DFT results

## Ni
PBEsol results
net spin moment: 0.62 μB per atom
expt.: saturation moment per atom = 0.606 μB (fcc, 0 K)

## Mg7Ti (space group Fm-3m)
PBEsol results
net spin moment: 0.19 μB per atom

## MnAs (space group P63/mmc), lattice parameters set to MnSb values
AM05 results
net spin moment: 1.70 μB per atom
expt.: unstrained MnAs (NiAs type, P63/mmc): saturation moment per atom = 1.7 μB

## MgFeCr4O8 (space group Imm2), -1.5% uniaxial deformation along [100]
r²SCAN results
net spin moment: 0.29 μB per atom